First-principles data

Within PET-OMat-S (machine-learned potential), Na3Sr2CaSb2Bi [Amm2] is found to have a lowest optical phonon at the zone centre (negative if imaginary) of 63.98 cm⁻¹.
Within PBEsol, Ca3 N3 W1 [P6₃/m, #176] is found to have a lowest optical phonon at the zone centre (negative if imaginary) of 88.08 cm⁻¹.
Co1 Nb1 Ta1 [Fmmm, #69] was studied in PBEsol, where its lowest optical phonon at the zone centre (negative if imaginary) equals 111.3 cm⁻¹.
Nb1 Rh5 Zr6 [Immm, #71] was studied in PET-OMat-S (machine-learned potential), where its lowest optical phonon at the zone centre (negative if imaginary) equals 85.43 cm⁻¹.
Ge1 Ru3 Si2 [P4/mmm, #123] was studied in PBEsol, where its lowest optical phonon at the zone centre (negative if imaginary) equals 94.68 cm⁻¹.
Hf4 Mg1 Zr5 [P4/mmm, #123] was studied in MACE-MPA-0 (machine-learned potential), where its lowest optical phonon at the zone centre (negative if imaginary) equals 33.32 cm⁻¹.
Within MACE-MPA-0 (machine-learned potential), Ag1 Cu2 Y3 [P4/mmm, #123] is found to have a lowest optical phonon at the zone centre (negative if imaginary) of 63.55 cm⁻¹.
In2 S2 Se1 [R3̄m, #166] was studied in rVV10, where its lowest optical phonon at the zone centre (negative if imaginary) equals -62.54 cm⁻¹.